Computed values

Q: What does transition-state theory on optB88-vdW//r2SCAN+rVV10 give for the reaction [C6H13S]* + MoCl5 → Cl* + [C6H13S]MoCl4 at a full inhibitor layer of hexanethiol (bound by HexSH → C6H13S* + ½ H2; 5.6 per nm²), less one molecule per cell, on bare TiN(100) (1.78 nm² cell, gas at 10 Pa) (remark: not checked against measurements; from a constrained structure, not a true saddle; the adsorbed precursor is ionized, so this holds only at about one per cell; the products lie above the transition state; with estimated vibrations)?
A: The log10 of the net rate per site in s⁻¹, ignoring competing reactions (250 °C) is 1.0, the log10 of the net rate per site in s⁻¹, ignoring competing reactions (400 °C) is 0.4 and the log10 of the net rate per site in s⁻¹, ignoring competing reactions (550 °C) is 0.0.

Q: What does transition-state theory on optB88-vdW//r2SCAN+rVV10 give for the reaction O-H* + MoO2Cl2 → O-MoO2Cl* + HCl at a full inhibitor layer of pivalic acid (bound by tBuCOOH + OH* → C5H9O2* + H2O; 3.6 per nm²) on amorphous Al2O3 with 7.2 OH per nm² (1.11 nm² cell, gas at 10 Pa) (remark: not checked against measurements; a higher saddle may lie on the way; from a constrained structure, not a true saddle; one patch of a glass that a learned potential made; other bonds change too; the slab has a lower form; the true top may be higher; with estimated vibrations)?
A: The log10 of the net rate per site in s⁻¹, ignoring competing reactions (250 °C) is -23.4, the log10 of the net rate per site in s⁻¹, ignoring competing reactions (400 °C) is -18.2 and the log10 of the net rate per site in s⁻¹, ignoring competing reactions (550 °C) is -14.9.

Task: estimate the transition-state theory on HSE06-D3(BJ)//r2SCAN+rVV10 result for the reaction N-H* + Mo(NMe2)4 → N-Mo(NMe2)3* + HNMe2 (Mo(NMe2)4 = tetrakis(dimethylamido)molybdenum) at a full inhibitor layer of acetylacetone (enol) (bound by Hacac + NH2* → C5H7O2* + NH3; 3.4 per nm²), less one molecule per cell, on amorphous Si3N4 with 4.3 NH2 and 4.3 NH per nm² (1.16 nm² cell, gas at 10 Pa) (remark: not checked against measurements; its edge-sharing tetrahedra may be unusually reactive; its electronic state is in doubt; one patch of a glass that a learned potential made; the slab has a lower form; with estimated vibrations).
Answer: log10 of the net rate per site in s⁻¹, ignoring competing reactions (150 °C) -38.1, log10 of the net rate per site in s⁻¹, ignoring competing reactions (250 °C) -31.4 and log10 of the net rate per site in s⁻¹, ignoring competing reactions (350 °C) -26.8

Q: What does transition-state theory on optB88-vdW//r2SCAN+rVV10 give for the reaction HfCl4 → HfCl3* + Cl* at a full inhibitor layer of benzenethiol (bound by PhSH → C6H5* + S* + ½ H2; 2.0 per nm²) on clean W(110) surface (1.48 nm² periodic slab, gas held at 10 Pa) (remark: not checked against measurements; the product can fall back, so it assumes a further step that takes 1 s; with estimated vibrations)?
A: The log10 of the net rate per site in s⁻¹, ignoring competing reactions (150 °C) is -3.0, the log10 of the net rate per site in s⁻¹, ignoring competing reactions (250 °C) is -4.9 and the log10 of the net rate per site in s⁻¹, ignoring competing reactions (350 °C) is -6.3.

Task: estimate the transition-state theory on rev-vdW-DF2//r2SCAN+rVV10 result for the reaction O-[C5H15N2Si]* + MoO2Cl2 → O-MoOCl2(O[C5H15N2Si])* at a full inhibitor layer of tris(dimethylamino)(methyl)silane (bound by SiMe(NMe2)3 + H* → SiC5H15N2* + C2H7N; 1.4 per nm²), less one molecule per cell, on a-SiO2 slab with 4.1 surface OH per nm² (1.45 nm² periodic slab, gas held at 10 Pa) (remark: not checked against measurements; one patch of a glass that a learned potential made; the product can fall back, so it assumes a further step that takes 1 s; the slab has a lower form; with estimated vibrations).
Answer: log10 of the net rate per site in s⁻¹, ignoring competing reactions (250 °C) -15.7, log10 of the net rate per site in s⁻¹, ignoring competing reactions (400 °C) -13.9 and log10 of the net rate per site in s⁻¹, ignoring competing reactions (550 °C) -14.0

Task: estimate the transition-state theory on HSE06-D3(BJ)//r2SCAN+rVV10 result for the reaction [C2H5S]* + Hf(NMe2)4 → NMe2* + [C2H5S]Hf(NMe2)3 (Hf(NMe2)4 = tetrakis(dimethylamido)hafnium) at a full inhibitor layer of ethanethiol (bound by EtSH + OH* → C2H5S* + H2O; 3.3 per nm²), less one molecule per cell, on amorphous HfO2 with 6.7 OH per nm² (1.19 nm² cell, gas at 10 Pa) (remark: not checked against measurements; an unconfirmed saddle; in the adsorbed product the ligand only bridges to the surface; one patch of a glass that a learned potential made; the separated products may be too high; with estimated vibrations).
Answer: log10 of the net rate per site in s⁻¹, ignoring competing reactions (150 °C) -3.1, log10 of the net rate per site in s⁻¹, ignoring competing reactions (250 °C) -3.0 and log10 of the net rate per site in s⁻¹, ignoring competing reactions (350 °C) -3.8

Q: What does transition-state theory on optB88-vdW//r2SCAN+rVV10 give for the reaction HfI4 → HfI4* (between the inhibitors) at a full inhibitor layer of ethanol (bound by EtOH → C2H5O* + ½ H2; 5.7 per nm²), less one molecule per cell, on clean Ru(0001) surface (1.57 nm² periodic slab, gas held at 10 Pa) (remark: not checked against measurements; from a constrained structure, not a true saddle; the inhibitors move aside, over an unknown barrier; the top may be a constrained point on the way into the layer; with estimated vibrations)?
A: The log10 of the net rate per site in s⁻¹, ignoring competing reactions (150 °C) is 3.8, the log10 of the net rate per site in s⁻¹, ignoring competing reactions (250 °C) is 2.9 and the log10 of the net rate per site in s⁻¹, ignoring competing reactions (350 °C) is 2.2.

Task: estimate the transition-state theory on optB88-vdW//r2SCAN+rVV10 result for the reaction C3H7Cl2Si* + H2 → C3H8Cl2Si + H* at a full inhibitor layer of trichloro(propyl)silane (bound by Si(nPr)Cl3 → SiC3H7Cl2* + Cl*; 2.0 per nm²) on bare Cu(111) (1.48 nm² cell, gas at 10 Pa) (remark: r2SCAN+rVV10 missed its lab check on layers' densities and losses).
Answer: log10 of the net rate per site in s⁻¹, ignoring competing reactions (150 °C) -6.0, log10 of the net rate per site in s⁻¹, ignoring competing reactions (250 °C) -4.3, log10 of the net rate per site in s⁻¹, ignoring competing reactions (350 °C) -3.1 and log10 of the net rate per site in s⁻¹, ignoring competing reactions (450 °C) -2.3

Task: estimate the transition-state theory on r2SCAN+rVV10 result for the reaction MoCl5 → MoCl5* (between the inhibitors) at a full inhibitor layer of 1-hexyne (bound by BuCCH → C6H9* + ½ H2; 5.9 per nm²), less one molecule per cell, on bare Mo(110) (1.54 nm² cell, gas at 10 Pa) (remark: not checked against measurements; from a constrained structure, not a true saddle; the adsorbed precursor is ionized, so this holds only at about one per cell; the product can fall back, so it assumes a further step that takes 1 s; the top may be a constrained point on the way into the layer; with estimated vibrations).
Answer: log10 of the net rate per site in s⁻¹, ignoring competing reactions (250 °C) 2.9, log10 of the net rate per site in s⁻¹, ignoring competing reactions (400 °C) -0.8 and log10 of the net rate per site in s⁻¹, ignoring competing reactions (550 °C) -3.2

Q: What does transition-state theory on HSE06-D3(BJ)//r2SCAN+rVV10 give for the reaction [C2H3O2]* + HfCl4 → Cl* + [C2H3O2]HfCl3 at a full inhibitor layer of acetic acid (bound by AcOH + OH* → C2H3O2* + H2O; 3.4 per nm²) on amorphous WO3 surface bearing 4.1 OH groups per square nanometer, a model of the native oxide on W metal (1.46 nm² periodic slab, gas held at 10 Pa) (remark: not checked against measurements; an unconfirmed saddle; one patch of a glass that a learned potential made; with estimated vibrations)?
A: The log10 of the net rate per site in s⁻¹, ignoring competing reactions (150 °C) is -13.7, the log10 of the net rate per site in s⁻¹, ignoring competing reactions (250 °C) is -9.3 and the log10 of the net rate per site in s⁻¹, ignoring competing reactions (350 °C) is -7.9.

Task: estimate the transition-state theory on optB88-vdW//r2SCAN+rVV10 result for the reaction O-H* + HfCp(OMe)3 → O-Hf(C5H5)(OMe)2* + MeOH (HfCp(OMe)3 = (cyclopentadienyl)trimethoxohafnium) on a-Ta2O5 slab with 4.7 surface OH per nm² (1.27 nm² periodic slab, gas held at 10 Pa) (remark: r2SCAN+rVV10 missed its lab check on sticking probabilities; includes a rearrangement of the surface; one patch of a glass that a learned potential made; the slab has a lower form; with estimated vibrations).
Answer: log10 of the net rate per site in s⁻¹, ignoring competing reactions (150 °C) 4.1, log10 of the net rate per site in s⁻¹, ignoring competing reactions (250 °C) 4.1, log10 of the net rate per site in s⁻¹, ignoring competing reactions (350 °C) 4.1 and log10 of the net rate per site in s⁻¹, ignoring competing reactions (450 °C) 4.0